Calculated properties

crystal  symmetry  case  method  remark  result
β-trisilicon tetranitride  No. 176  O–vacancy defect pair (O_{N}–v_{N}), on the N site with 3 Si neighbours at a mean 1.73 Å and the N site with 3 Si neighbours at a mean 1.74 Å, net spin 0 μB at charge +2 and 1 μB at charge +1, in a metastable form at charge +1  DD-r²SCAN  one charge is never the lowest (negative U); the pair isn't bound at some charges; such values missed their lab check  emission FWHM at 0 K for electron capture in charge state +2 0.56 eV; emission FWHM at 0 K for hole capture in charge state +1 0.57 eV
a single Cu adatom on monolayer WSe2 under 1.5% of biaxial tension  -  -  rev-vdW-DF2  the same calculation in r2SCAN+rVV10 missed its lab check on barriers  minimum activation energy for surface diffusion by hopping 0.159 eV
otherwise hydrogen-covered AlN(0001) surface  -  reaction B(C2H5)3(g) + NH2* → NH(B(C2H5)2)* + C2H6(g) (exchange with a surface group; the two bonds swap partners) at a surface Al atom, H on three top atoms in four, a neighbouring Al bears H, 1.00 nm² cell  RPBE//r²SCAN+rVV10  not checked against measurements; the surface rearranged as it relaxed  reaction energy from separated reactants to separated products -0.67 eV; ΔE_rxn from separated reactants to products still adsorbed on the surface -0.59 eV; energy of desorption of the volatile reaction product -0.09 eV
gas-phase abstraction Ru(MeCp)2 + O → Ru(cyclo[C(CH2)CHCHCHCH])(MeCp) + OH  -  -  transition-state theory with Eckart tunneling on r²SCAN-D4//ωB97X-D3(BJ)  not checked against measurements; a lower saddle may exist  log10 k_HPL at 100 °C (k in cm³/molecule/s) -9.2; log10 k_HPL at 200 °C (k in cm³/molecule/s) -9.2; log10 k_HPL at 300 °C (k in cm³/molecule/s) -9.2; log10 k_HPL at 400 °C (k in cm³/molecule/s) -9.2
amorphous ternary oxide containing indium and zinc in a mole ratio of 2 to 1  -  O atom (neighbours Zn at 1.91 Å (which has 4 O), Zn at 1.93 Å (4 O), In at 2.10 Å (6 O)), defect-free, quenched sample 5, 1 eV broadening, energy scale calibrated to ZnO's measured peak  LAK with a full core hole on r²SCAN geometries  not checked against measurements; a learned potential made the glass  σ_peak (O K-edge absorption, 1st of 4 peaks) 0.86 Mb; σ_abs at O K-edge peak 2 of 4 0.74 Mb; O K-edge XANES intensity at the top of peak 3 of 4 (as a cross section) 0.55 Mb; O K-edge absorption cross section at the 4th of 4 peaks 0.43 Mb
alpha-quartz germanium oxide  -  Mg in an interstitial position (Mg_{i}), in the lowest form on its migration path  HSE  a rival form or path lies close; not checked against measurements  relaxation volume of the defect with charge +2, electron chemical potential at the VBM -1.1 Å3; relaxation volume ΔV_rel of the +2 charge state, Fermi energy at the conduction band edge 16.9 Å3
amorphous multicomponent oxide with In, Ga and Zn cations in a mole ratio of 5:1:6  -  O atom (neighbours Zn at 1.96 Å (which has 4 O), Zn at 2.13 Å (4 O), In at 2.17 Å (5 O), In at 2.30 Å (4 O); 2.91 Å from the defect) at an O vacancy with one H 2.4 Å away (charge 0; as H on metal; the missing O was bonded to 2 In and 2 Zn; the metals nearest to the vacant site are In at 1.8 Å, In at 2.0 Å, In at 2.5 Å, Zn at 2.5 Å and Zn at 2.8 Å)  HSE06 on r²SCAN geometries  a learned potential made the glass; it may ionize in a larger cell; this form is never the stable one in HSE06  s-orbital spin population in the atom's PAW sphere 0.008 electrons; l = 1 projected spin population in the atom's PAW augmentation sphere 0.049 electrons
carborundum (SiC)  No. 216  interstitial lithium at the 90° Shockley partial with an carbon core, Burgers vector 1/6⟨112⟩, line along ⟨110⟩, glide plane (111), core structure: glide set, with the double-period reconstruction, one defect per 12.3 Å of line  r²SCAN  -  distance between Li and its closest neighboring atom at the core, charge +1 1.91 angstrom; Löwdin charge on Li at the dislocation core in charge state +1 0.78 e; lowest-energy site to core center distance (q = +1) 2.3 angstrom; excess Voronoi cell volume in the defect-free core at its preferred segregation site (charge state +1) 4.3 %
amorphous multicomponent oxide with In, Ga and Zn cations in a mole ratio of 3:2:1  -  In atom (bonded to 5 O; 3.03 Å from the defect) at interstitial H (charge -1; as a hydroxyl; nearest metals In at 2.5 Å, In at 2.6 Å, Ga at 2.6 Å, In at 2.6 Å and In at 2.8 Å)  HSE06 on r²SCAN geometries  such values missed their lab check, which had only other elements; a learned potential made the glass; it may ionize in a larger cell; metals trap two of the electrons, and in HSE06 such forms are almost never as stable as charge +1  ¹¹⁵In quadrupolar coupling constant C_Q -103 MHz
bare non-crystalline InGaZnO4  -  one impact of a neutral 25 eV Cl atom, incident along the normal, on a line that passes 0.86 Å from O 2.0 Å below the top and 1.02 Å from Zn 2.0 Å below the top, slab at 0 K  r²SCAN molecular dynamics  one trajectory, not a mean; a learned potential made the glass  maximum depth d_max of Cl below the topmost host atom (negative above it) 1.64 angstrom; projectile–Ga distance of closest approach 2.16 angstrom; projectile–In distance of closest approach 2.91 angstrom; projectile–O distance of closest approach 1.40 angstrom; projectile–Zn distance of closest approach 1.51 angstrom; maximum O recoil energy in the slab 4.12 eV
pristine W(110)  -  O atom (in C4H10O2P; bonded to P, and to W of the surface; accepting an H bond from O) of reacted BuPO3H2 (split into C4H10O2P (on W) and OH (on W)), coverage 0.67 per nm²  RPBE ΔSCF on r²SCAN+rVV10 geometries  not checked against measurements; other products may be lower  core-level O 1s binding-energy shift (relative to O bonded to P in gaseous BuPO3H2, after adding the adsorbate-free surface's work function) -1.00 eV
α-quartz SiO2(10-10) with a vicinal silanol density of 7.6 nm⁻²  -  etch step (*O)SiF3 + HF(g) + NH3(g) → *OH + NH3(g) + SiF4(g) (HF breaking the last Si-O back bond, with NH3 as the proton's relay; once the site has reacted with 2 HF), 1.31 nm² cell  rev-vdW-DF2//r²SCAN+rVV10  not checked against measurements  reaction energy from separated reactants to separated products -0.15 eV; ΔE_rxn (separated reactants → separated products, best site found) -0.32 eV; E(adsorbed products) − E(separated reactants) -1.18 eV